HSE06 on r²SCAN geometries run on Si (space group Fd-3m), Cu on an interstitial site at the Shockley partial with a 30° angle between Burgers vector and dislocation line, Burgers vector 1/6⟨112⟩, line along ⟨110⟩, glide plane (111), core structure: glide set, with its core atoms paired along the line, one defect per 15.4 Å of line (remark: the same calculation in r2SCAN missed its lab check) finished: dislocation binding energy for a Fermi level 0.16 eV above the valence band maximum, positive if attractive = 0.32 eV, dislocation binding energy for a Fermi level 1.11 eV above the valence band maximum, positive if attractive = 0.61 eV
HSE06 on r²SCAN geometries run on GaAs (space group F-43m), gallium vacancy in the arsenic core of the 30° Shockley partial, Burgers vector 1/6⟨112⟩, line along ⟨110⟩, glide plane (111), core structure: glide set, with its core atoms paired along the line, one defect per 16.0 Å of line (remark: the same calculation in r2SCAN missed its lab check in Si; includes the potential of a charged line, which depends on the cell) finished: binding energy to the dislocation in charge state -2 (positive = attractive) = 1.21 eV, binding energy to the dislocation in charge state +1 (positive = attractive) = 1.21 eV, binding energy to the dislocation in charge state -1 (positive = attractive) = 1.34 eV, binding energy to the dislocation in charge state -3 (positive = attractive) = 1.11 eV
r2SCAN meta-GGA run on SiC (space group P6_3mc), F_C at the C core of the basal-plane 30° Shockley partial dislocation, 4H polytype, Burgers vector 1/3⟨1-100⟩, line along ⟨11-20⟩, glide plane (0001), core structure: glide set, with its core atoms paired along the line, one defect per 12.3 Å of line (remark: this method missed its lab check in Si) finished: dislocation binding energy for a Fermi level 0.44 eV above the valence band maximum, positive if attractive = 3.13 eV, dislocation binding energy for a Fermi level 1.85 eV above the valence band maximum, positive if attractive = 4.30 eV